{"compound": "TaCo", "space_group": "Pm-3m", "system": "-3% biaxial strain in the (001) plane", "method": "DFT (r2SCAN)", "remark": "not the ground state", "electronic DOS in a window of about ±0.2 eV centered on the Fermi energy [states/eV per atom]": 0.376, "average Fermi velocity [10⁵ m/s]": 4.581, "spin polarization near EF [%]": 43.81, "largest atomic spin magnetic moment [μ_B]": 1.655}
{"compound": "monoclinic ordered K2PtTe1.5Se0.5", "space_group": "Cm, No. 8", "method": "DFT (r2SCAN)", "remark": "doubtful", "effective mass of electrons [m_e]": 0.42}
{"compound": "C5H4Br2OS2", "space_group": "C2/c", "method": "HSE06+D3(BJ)", "effective mass of electrons [m_e]": 2.95}
{"compound": "monoclinic HfSn2S5Se", "space_group": "Cm, No. 8", "method": "hybrid DFT (HSE06)", "theoretical band-gap energy [eV]": 1.36}
{"compound": "orthorhombic ZrNbFe2P2", "space_group": "Pmn21, No. 31", "method": "optB88-vdW", "remark": "doubtful: the average over energy may be far from the value at the Fermi level itself, and can even change the other way", "electronic DOS in a window of about ±0.4 eV centered on the Fermi energy [states/eV per atom]": 0.648}
{"compound": "rhombohedral TiWCo9Cu", "space_group": "R3m, No. 160", "system": "-0.75% [1-100] uniaxial strain", "method": "DFT (r2SCAN)", "remark": "doubtful", "atomic volume [Å³ per atom]": 11.3}
{"compound": "tetragonal ordered In0.5Ga0.375Al0.125P", "space_group": "P-4m2, No. 115", "method": "PET-OMat-S (machine-learned potential)", "remark": "without LO-TO splitting", "maximum zone-center phonon frequency (no LO-TO splitting) [cm⁻¹]": 421}
{"compound": "monoclinic Ga2Al4N3As3", "space_group": "Cm, No. 8", "system": "under uniaxial strain of +2% in the [010] direction, other dimensions fixed", "method": "DFT (r2SCAN)", "mean nearest-neighbour (NN) spacing [Å]": 2.069, "shortest bond length from As to its first coordination sphere [Å]": 2.316, "distance from arsenic to the furthest atom in its first coordination sphere [Å]": 2.497}
{"compound": "2H-GeC", "system": "biaxially strained by -2.25% in the (0001) plane", "method": "GFN1-xTB (tight binding)", "E(ε) − E(0) [meV atom⁻¹]": 16.14, "average in-plane stress (σxx + σyy)/2 (tensile > 0) [GPa]": -9.604}
{"compound": "orthorhombic Sc2S2Te", "space_group": "Immm, No. 71", "method": "DFT (r2SCAN)", "enthalpy of formation [eV/atom]": -1.94}
{"compound": "cubic ScAgNiGa", "space_group": "F-43m, No. 216", "method": "PBEsol+DMFT", "largest screened d-shell local moment in the paramagnetic phase [μ_B]": 0.099, "maximum equal-time d-shell moment [μ_B]": 0.997, "quasiparticle mass renormalization": 1.199}
{"compound": "triclinic C9H8ClNO3", "space_group": "P-1, No. 2", "system": "P = 1.5 GPa", "method": "HSE06+D3", "effective mass of electrons [m_e]": 2.77}
{"compound": "tetragonal Rb2MgBr2Cl2", "space_group": "I4/mmm, No. 139", "method": "DFT-PBEsol", "remark": "without LO-TO splitting", "maximum zone-center phonon frequency (no LO-TO splitting) [cm⁻¹]": 266}
{"compound": "cubic LaMg5", "space_group": "F-43m, No. 216", "method": "BEEF-vdW", "atomic volume [Å³ per atom]": 26.3}
{"compound": "Sc2TaCo", "space_group": "Imm2", "method": "DFT (r2SCAN)", "electronic DOS in a window of about ±0.2 eV centered on the Fermi energy [states/eV per atom]": 0.719, "average Fermi velocity [10⁵ m/s]": 3.050, "modulus of rigidity (Hill average) [GPa]": 58.24, "isotropic Young's modulus in the Voigt–Reuss–Hill (VRH) scheme [GPa]": 147.0, "VRH Poisson's ratio": 0.262, "longitudinal wave velocity of the polycrystalline aggregate [km/s]": 4.894}
{"compound": "trigonal Sr2ZnO3", "space_group": "P-3m1, No. 164", "method": "SevenNet-0+D3(BJ) (machine-learned potential)", "remark": "doubtful: the cell is unstable against strain in DFT", "elastic stiffness coefficient c11 [GPa]": 88.18, "elastic stiffness coefficient c12 [GPa]": 124.8, "elastic stiffness coefficient c13 [GPa]": 65.91, "elastic stiffness coefficient c33 [GPa]": 169.1, "elastic stiffness coefficient c44 [GPa]": 35.95}
{"compound": "tetragonal Mg2Sc2Co", "space_group": "I4/mmm, No. 139", "system": "P = 4 GPa", "method": "LAK", "total magnetic moment per atom [μB per atom]": 0.21}
{"compound": "orthorhombic In6NSb5", "space_group": "Pmmm, No. 47", "method": "v2-sregTM", "spectral reflectance at 589 nm [%]": 74.78, "refractive index n (λ = 589 nm)": 2.397, "refractive index n (λ = 193 nm)": 0.352, "Im(ñ) at 193 nm": 1.938}
{"compound": "monoclinic ordered TiS0.8Se1.2", "space_group": "C2/m, No. 12", "system": "53% unlike-species pairs, C2/m ordering", "method": "vdW-DF-C09", "remark": "doubtful: it includes the strain energy of another functional's geometry", "enthalpy of formation [eV/atom]": -1.42}
{"compound": "orthorhombic Cu2GeSSe2", "space_group": "Cmc21, No. 36", "method": "DFT-PBEsol", "enthalpy of formation [eV/atom]": -0.25}
{"compound": "FePt6Au", "space_group": "P4/mmm", "method": "EAM (force field)", "elastic stiffness coefficient c44 [GPa]": 73.30, "VRH Poisson's ratio": 0.394, "longitudinal wave velocity of the polycrystalline aggregate [km/s]": 4.118, "transverse elastic wave velocity in the polycrystal [km/s]": 1.721, "Debye temperature from elastic wave velocities [K]": 236.6}
{"compound": "tetragonal CaIn2Te4", "space_group": "I422, No. 97", "system": "biaxially strained by -4.5% in the (001) plane", "method": "WC", "theoretical band-gap energy [eV]": 0.52}
{"compound": "monoclinic CuHg2GaSe3S", "space_group": "Cm, No. 8", "method": "PET-OMat-S (machine-learned potential)", "enthalpy of formation [eV/atom]": -0.32}
{"compound": "orthorhombic ordered In0.5Ga0.25Al0.25N", "space_group": "Amm2, No. 38", "system": "+0.5% [100] uniaxial strain", "method": "AK13", "E_onset (α = 10 μm⁻¹) [eV]": 2.987, "spectral reflectance at 589 nm [%]": 18.39, "refractive index n (λ = 589 nm)": 2.475, "Im(ñ) at 589 nm": 0.236, "refractive index n (λ = 193 nm)": 2.364, "Im(ñ) at 193 nm": 1.091}